{"compound": "SSeZr", "space_group": "P3m1", "method": "optB88-vdW", "remark": "without LO-TO splitting", "top optical phonon [cm⁻¹]": 307}
{"compound": "PbSe2Zn", "space_group": "P3m1", "method": "LDA", "remark": "without LO-TO splitting", "top optical phonon [cm⁻¹]": 228}
{"compound": "MoSe2Te2W", "space_group": "P3m1", "system": "under biaxial strain of +1.5% in the (0001) plane", "method": "PBE+D3(BJ)", "remark": "without LO-TO splitting", "top optical phonon [cm⁻¹]": 316}
{"compound": "Ge2O6TiZr", "space_group": "P4mm", "method": "LDA", "remark": "without LO-TO splitting", "top optical phonon [cm⁻¹]": 899}
{"compound": "AlGaIn2S6", "space_group": "P-6m2", "method": "PBEsol", "remark": "without LO-TO splitting", "top optical phonon [cm⁻¹]": 443}
{"compound": "GeSiTi2", "space_group": "C2/m", "system": "under biaxial strain of +2% in the (001) plane", "method": "PBEsol", "remark": "without LO-TO splitting", "top optical phonon [cm⁻¹]": 333}
{"compound": "NaSn2", "space_group": "I4/mmm", "system": "on the lattice of NaIn2", "method": "MACE-MPA-0 (machine-learned potential)", "remark": "without LO-TO splitting", "top optical phonon [cm⁻¹]": 138}
{"compound": "TaMoN2", "space_group": "P-6m2", "method": "MACE-MPA-0 (machine-learned potential)", "remark": "without LO-TO splitting", "top optical phonon [cm⁻¹]": 489}